DFT results

formula & space group & case & experiment & theory & remark & result \\
\hline
Ge$_2$PbC$_3$ & P3m1 & neutral O at an interstitial site, 24-atom cell & - & r2SCAN meta-GGA & - & density of states within about 0.4 eV of the Fermi level 0.086 states/eV per atom \\
Hf$_2$WTi$_2$C$_5$ & R3m & B dopant on a C site (site 1 of 5), 6.67% B & - & DFT (PBEsol) & - & lattice constant a 3.141 Å; lattice constant c 38.40 Å; mean distance from the doped site to its 6 nearest neighbours 2.269 Å; change in volume per atom 0.648 % \\
ordered Mg$_{0.5}$Cd$_{0.5}$S$_{0.5}$Se$_{0.5}$ & Pmm2 & Te dopant on a Se site, 1 in 8 & - & HSE06 hybrid DFT & - & calculated widest gap near the Fermi level 2.512 eV; calculated gap between filled and empty levels 2.512 eV \\
Ru2CoSn & Fm-3m & - & - & DFT (PBE) & - & lattice constant a 6.195 Å; density 10.61 g/cm³; mean distance to the nearest neighbour 2.682 Å; shortest distance between two atoms 2.682 Å \\
BiSbTe3 & - & sheet & - & PET-OMAD-S (machine-learned potential) & - & mean in-plane Young's modulus of the sheet 39.21 N/m \\
Ge$_2$Si$_5$ & R3m & As dopant on a Si site (site 3 of 10), 1 in 30 & - & PBE+rVV10L & doubtful: it includes the strain energy of another functional's geometry & substitution energy 0.63 eV \\
SnCa$_3$Hf$_4$O$_{12}$ & Im$\bar{3}$ & - & - & HSE06@PBE & - & calculated band gap 5.50 eV \\
AuCu3-type LuGa$_3$ & - & neutral Ga self-interstitial, 32-atom cell & - & DFT (PBEsol) & doubtful & density of states within about 0.4 eV of the Fermi level 0.318 states/eV per atom \\
CuAuSn & - & film, in (001) orientation,, about 13 Å thick ({001} on the underlying tetragonal axes), with Pb for the outermost Sn & - & PW91 & doubtful & density of states within about 0.2 eV of the Fermi level 0.408 states/eV per atom \\
ThOS & P4/nmm & (100) surface, 9.8 Å film & - & DFT (PBEsol) & - & surface energy 1.20 J/m2 \\
ordered Sn$_{0.5}$Si$_{0.5}$C(11$\bar{2}$0) slab & P6$_3$mc & 5.0 Å film & - & PBE0@PBE & doubtful: the step to a band edge, which was taken from another method's bands, may not hold here & ionization energy 5.40 eV \\
LiCuClBr & P3m1 & - & - & DFT (PBEsol) & doubtful & hole mass (harmonic mean over directions) 1.152 m_e \\
AlN & - & neutral Al self-interstitial, 48-atom cell & undoped AlN (2H, P63mc): band gap 6.2 eV (300 K) & DFT-LDA & - & calculated widest gap near the Fermi level 2.026 eV; calculated gap between filled and empty levels 0.000 eV \\
Co$_3$Pd(100) slab & Imm2 & 6.4 Å film & - & SevenNet-0 (machine-learned potential) & - & surface energy 2.12 J/m2 \\
PtSeTe(11$\bar{2}$0) slab & P3m1 & 7.8 Å film & - & DFT (PBE) & - & work function 4.94 eV \\
Zn5S2Te3 & Cm & neutral Zn-on-Te antisite (site 3 of 3), 30-atom cell & - & r2SCAN meta-GGA & - & calculated widest gap near the Fermi level 0.794 eV; calculated gap between filled and empty levels 0.794 eV \\